First-principles data

[RPBE on rescaled PBEsol geometries] copper in #225, cobalt impurity atom on the (100) facet, unreconstructed, with the step along [011], on the vicinal (9 -1 1) surface with terraces 11.4 Å wide, one Co per 7.6 Å of step, with Co in place of a top-layer Cu atom at the step's foot: magnetic moment on the Co atom = 1.7 Bohr magnetons
[PBEsol on r2SCAN geometries] iridium oxide in #136, Co diffusion by exchange with a vacancy, on Ir's site, paired with a vacancy of Ir: magnetic moment of Co in the lowest-energy state = 0 Bohr magnetons
[RPBE on r2SCAN geometries] titanium monosilicide in #62, point defect Co_Si: magnetic moment on the Co atom = 0 Bohr magnetons